First-principles data

We ran DFT (r2SCAN) on N vacancy close to the Si(001)/Si2N2O interface (0.4 Å into the amorphous Si2N2O from interface 1, total charge +1, reaction: among the atoms of the N vacancy + H2, a step that breaks Si-Si and H-H and forms Si-H, Si-H and Si-H) (remark: one path at one site in one model; a more direct path may be much lower; the H2 is bound to the site; the start is hardly a minimum; not checked against measurements) and found that its forward barrier is 0.00 eV.

When substitutional I on the N site (I_N) in freestanding monolayer h-BN is calculated with dielectric-dependent range-separated hybrid r²SCAN (remark: such values missed their lab check), the transition level above valence band (+2/+1) is 0.57 eV, the transition level relative to the vacuum level (+2/+1) is -7.27 eV, the transition level above valence band (+1/0) is 1.52 eV, the transition level relative to the vacuum level (+1/0) is -6.33 eV, the transition level above valence band (0/-1) is 6.50 eV and the transition level relative to the vacuum level (0/-1) is -1.35 eV.

We ran RPBE//r²SCAN+rVV10 on the reaction SiH3(NSi2H6) → SiH3* + NSi2H6* on clean W(110) (1.13 nm² of surface per supercell) (remark: not checked against measurements; other bonds change too) and found that its reaction energy (from the separated reactants to the adsorbed products) is -4.03 eV.

We ran PBE0-D3(BJ) on the gas-phase reaction Sc(OtBu)3 → Sc(OH)(OtBu)2 + Me2C=CH2 (remark: not checked against measurements) and found that its activation enthalpy at 298 K (one step) is 259.6 kJ/mol and its activation entropy at 298 K and 1 bar (one step) is -15 J/(mol K).

We ran r²SCAN on r²SCAN+rVV10 geometries on a C atom (in CH3Al; bonded to 3 H and Al) of the adsorbed product of the step O-H* + O-AlMe2* → (O)2AlMe* + CH4 (earlier: AlMe3 monomer binds at O-H and loses Me as CH4) on amorphous SiO2 surface with OH at an areal density of 4.1 nm⁻² (adsorbed at a surface density of 0.69 × 10¹⁴ per cm²) (remark: one small patch, and a learned potential made the glass; the surface is metastable, as it has a lower form; the product may have lower forms) and found that its Bader charge of C (ground state) is -0.76 e, its Bader charge of C (with the core hole, counting its charge) is -1.40 e and its adsorbate's gain of Bader electrons with the core hole (which overstates the charge transfer) is 0.11.

When an O atom (bonded to 3 In; 3.14 Å from the defect) at an O vacancy (charge +2; the missing O was bonded to 2 In and 1 Zn; nearest metals In at 2.2 Å, Zn at 2.3 Å, In at 2.4 Å, Ga at 3.2 Å and In at 3.5 Å) in low-density amorphous structure of InGaZnO4 at 4.75 grams per cubic centimetre is calculated with HSE06 on r²SCAN geometries (remark: such values missed their lab check; a learned potential made the glass; includes a lasting rearrangement of the glass), the quadrupole coupling C_Q of ¹⁷O is 6.07 MHz.

We ran scalar-relativistic PBE0 on the Ga–Sn pair (neutral atoms, isolated) (head-on approach along the lowest potential curve found, at the stated c.m. energy) (remark: not checked against measurements) and found that its distance of closest approach (at 1 eV) is 1.977 Å, its distance of closest approach (at 3 eV) is 1.848 Å, its distance of closest approach (at 10 eV) is 1.627 Å, its distance of closest approach (at 30 eV) is 1.383 Å, its distance of closest approach (at 100 eV) is 1.115 Å and its distance of closest approach (at 300 eV) is 0.885 Å.

When a full inhibitor layer of hexamethyldisilazane (bound by SiMe3(NHSiMe3) + H* → SiC3H9* + SiC3H11N) on a-HfO2 slab with 6.7 surface OH per nm² (surface cell area 1.19 nm², 2.5 molecules nm⁻²) is calculated with optB88-vdW//r²SCAN+rVV10 (remark: r2SCAN+rVV10 missed its lab check on layers' densities and losses; one patch of a glass that a learned potential made; this layer may not form), the mean reaction energy per molecule is -0.80 eV and the reaction energy of putting back the most weakly held molecule is -0.68 eV.

We ran one-shot HSE06 on r²SCAN+rVV10 orbitals and geometries on a slab model of the orthorhombic Pca21 ZrO2 (111) surface (free-standing, 5 cation layers) (polar axis [001], positive face: F⁻ added, negative face: O → F, 2 each per 46 Å²) (remark: this method missed its lab check; the k-mesh can miss a band edge) and found that its ionisation energy (from the bulk band edge, polarization's positive face) is 7.37 eV and its ionisation energy (from the bulk band edge, polarization's negative face) is 7.36 eV.

When fcc Rh(111) with 8.0 H atoms per nm², deposited at random and annealed (mean of 2 samples, 100 Å² surface cell) is calculated with DFT (r2SCAN) (remark: not checked against measurements), the fraction of reflected electrons that keep their in-plane wavevector is 0.77 and the fraction of electrons reflected into another band is 0.38.

We ran DFT (r2SCAN) on a Ga atom (bonded to 4 O; 3.05 Å from the defect) at an O vacancy holding one H (charge -1; as H on metal; the missing O was bonded to 3 Ga; nearest metals Ga at 1.6 Å, In at 1.8 Å, Ga at 2.1 Å, Ga at 3.1 Å and Ga at 3.4 Å) in amorphous In-Ga mixed oxide with a molar In-to-Ga ratio of 1:5 (remark: such values missed their lab check; a learned potential made the glass; metals trap two of the electrons, and in HSE06 such forms are almost never as stable as charge +1) and found that its quadrupole coupling C_Q of ⁷¹Ga is -24.1 MHz and its field-gradient asymmetry η is 0.88.

When the reaction Ru(EtCp)2 → C14H17Ru* + H* (by C-H scission, and then H2O leaves to the gas, taking the surface's OH with it; Ru(EtCp)2 = bis(ethylcyclopentadienyl)ruthenium) on (0001) surface of wurtzite CoO bearing 5.7 bridging OH groups per square nanometre, representing cobalt native oxide (1.40 nm² periodic slab, gas held at 10 Pa) is calculated with transition-state theory on r²SCAN+rVV10 (remark: this method missed its lab check on sticking probabilities; an approximate top, which may be no true saddle; an upper limit; other bonds change too), the log10 of the net rate per site in s⁻¹, ignoring competing reactions (150 °C) is -4.5, the log10 of the net rate per site in s⁻¹, ignoring competing reactions (250 °C) is -3.1, the log10 of the net rate per site in s⁻¹, ignoring competing reactions (350 °C) is -2.1 and the log10 of the net rate per site in s⁻¹, ignoring competing reactions (450 °C) is -1.4.

We ran rev-vdW-DF2//r²SCAN+rVV10 on the reaction HCl(g) → HCl(surface, split or whole) on silicon (100)-(2×1) with a single hydrogen on each dimer atom, after adsorbing 3.4 HCl per square nanometre (periodic surface cell, 1.18 nm² in area) (remark: r2SCAN+rVV10 missed its lab check on metals; a rebuilt layer, which a real surface needn't reach) and found that its mean reaction energy (from zero up to this coverage) is -0.89 eV and its mean reaction energy (from 2.5 per nm² up to this coverage) is -0.76 eV.

When adsorbed Au atom (Au_ad) on free-standing monolayer 1T-SnS2 is calculated with rev-vdW-DF2 (remark: such values missed their lab check), the transition level above valence band (+2/+1) is -0.90 eV, the transition level below conduction band (+2/+1) is 2.38 eV, the transition level relative to the vacuum level (+2/+1) is -7.84 eV, the transition level above valence band (+1/0) is 1.00 eV, the transition level below conduction band (+1/0) is 0.48 eV and the transition level relative to the vacuum level (+1/0) is -5.94 eV.

We ran rev-vdW-DF2//r²SCAN+rVV10 on the reaction Sc(OCH3)* + 2 F* → Sc vacancy + ScF2(OCH3)(g) at a top Sc atom (originally bonded to 5 F) on ScF3(100) at its fivefold site (periodic surface cell, 1.62 nm² in area) (remark: not checked against measurements; the vacancy's form may be peculiar to r2SCAN+rVV10) and found that its desorption energy of the etch product is 5.17 eV.

When interstitial P in diamond-cubic Ge (space group Fd-3m) (charge +1, no free-carrier scattering, 1e20 defects/cm³) is calculated with HSE06 (partly with r²SCAN force constants) + T-matrix and Boltzmann transport (remark: the same calculation in r2SCAN missed its lab check on dopants that give free carriers; from a small supercell, whose images affect the defect strongly), the mean phonon-defect scattering rate from the force-constant change alone (0.5 THz) is 0.98 ns⁻¹, the mean phonon-defect scattering rate from the force-constant change alone (1 THz) is 77 ns⁻¹, the mean phonon-defect scattering rate from the force-constant change alone (1.5 THz) is 71 ns⁻¹, the mean phonon-defect scattering rate from the force-constant change alone (2 THz) is 88 ns⁻¹, the mean phonon-defect scattering rate from the force-constant change alone (3 THz) is 73 ns⁻¹ and the mean phonon-defect scattering rate from the force-constant change alone (4 THz) is 37 ns⁻¹.

When arsenic at the silicon position in beta-Si3N4 (net magnetization 1 μB (q = 0), 0 μB (q = -1), metastable geometry for q = 0) is calculated with hybrid DFT (HSE06) (remark: it has rearranged away from the named sites; one charge is never the lowest (negative U); from an extrapolated curve; such barriers missed their lab check, and real ones can be far lower), the classical capture barrier from the configuration-coordinate curves (hole capture at charge -1) is 0.24 eV.

We ran DFT (r2SCAN) on V on C's site in C (space group Fd-3m) (neutral, 1 unpaired electron) (remark: rough, as its electronic state depends on the k-points) and found that its displacement of V from the lattice site is 0.01 Å.

When an O vacancy near the interface of amorphous HfO2 on amorphous In3GaZn2O8 (0.5 Å into the amorphous In3GaZn2O8 from interface 1, total charge +1, reaction: H in the O vacancy → the vacancy + H on a nearby anion) is calculated with HISS + transition-state theory with a kT/h prefactor (remark: one path at one site in one model; the products have a lower arrangement; not checked against measurements), the log10 of the zero-point-corrected reverse rate per second (at 125 °C) is -2.7 and the log10 of the zero-point-corrected reverse rate per second (at 400 °C) is 3.9.

When a free-standing Hf0.5Zr0.5O2 slab (parent phase: monoclinic P21/c, orientation: (111), cation layers: 5) (hafnium planes alternating with zirconium planes, each surface having 1 oxygen atom(s) per 49 Å² cell replaced with 2 fluorine atoms apiece) is calculated with r²SCAN+rVV10 (remark: not checked against measurements), the mean bond length in cation layer 1 (counted from the face with the higher vacuum level) is 2.106 Å, the mean bond length in cation layer 2 (counted from the face with the higher vacuum level) is 2.134 Å, the mean bond length in cation layer 3 (counted from the face with the higher vacuum level) is 2.133 Å, the mean bond length in cation layer 4 (counted from the face with the higher vacuum level) is 2.134 Å and the mean bond length in cation layer 5 (counted from the face with the higher vacuum level) is 2.108 Å.

When the gas-phase reaction Cu(acac)2 + HF → CuF(acac) + Hacac (acac: acetylacetonato) is calculated with ωB97M(2)//PBE0-D3(BJ) (remark: not checked against measurements), the reaction enthalpy at 298 K is 81.3 kJ/mol.

When the band of the skeletal bend at N bonded to two C and two Ru (mixed with the skeletal bend at Ru bonded to N and 9 Ru; the 3rd highest in wavenumber of 3 such; one mode per cell) at the reacting site before the step NMe2* + H* → HNMe2 (earlier: HNMe2 dissociates at a bond to H) on clean Ru(0001) (computational cell 1.0 nm² in area) is calculated with DFT-PBEsol (remark: not checked against measurements), the infrared intensity (per cell, field normal to the surface) is 0.0 km/mol.

We ran ωB97M-V//ωB97X-D3(BJ) on gaseous Nb(NEt2) (name: (diethylamido)niobium) and found that its change in the cation's energy on relaxing from the neutral's geometry (the cation is rearranged) is -0.36 eV and its change in the anion's energy on relaxing from the neutral's geometry is -0.08 eV.

When splitting of chemisorbed TiI4 into adsorbed TiI3 and an iodine adatom on Al-terminated Al3Ti(110) is calculated with rev-vdW-DF2 (remark: this method missed its lab check), the activation barrier from the adsorbed reactant is 0.09 eV and the energy of the transition state relative to the gas-phase reactant is -2.35 eV.